According to PET-OMAD-S (machine-learned potential), 6H-SiC in P63mc, #186 (initialized in the P63mc phase) has an energy relative to the R3m phase of -0.10 meV per atom.